Computed values

When Nb7ReRh8 (space group C2/m, #12) (distant dopant pair) is calculated with DFT (r2SCAN), the shortest distance between the two Re atoms is 4.799 Å.